Simulation summary

SOGGA predicts that the neutral selenium vacancy (VSe) (next to 1 Sn and 2 Ta) in TaSn₃S₄Se₄ (P2/m) (supercell size: 24 atoms) has a DOS within ~0.4 eV of EF of 0.207 states/eV per atom.
optB88-vdW predicts that the (110) surface plane of Ca₅Au₄Ge (P4/mmm) (10.0-Å-thick slab) has a DOS within ~0.2 eV of EF of 0.584 states/eV per atom.
vdW-DF-cx gives the neutral barium vacancy (VBa) (site 1 of 2) in Ba₃FeSn₂O₉ (P3̄m1) (supercell size: 30 atoms) a DOS within ~0.4 eV of EF of 0.319 states/eV per atom, a spin polarisation of the electronic states near the Fermi level of -1.61 %, a total spin magnetic moment of the cell of 6.681 μ_B and a maximum site-projected spin moment of 2.504 μ_B.
optB88-vdW gives Zr₂Ti₂Cr₃N₇ (R3m) a DOS within ~0.4 eV of EF of 0.382 states/eV per atom, a spin polarisation of the electronic states near the Fermi level of 4.36 % and a maximum site-projected spin moment of 2.456 μ_B.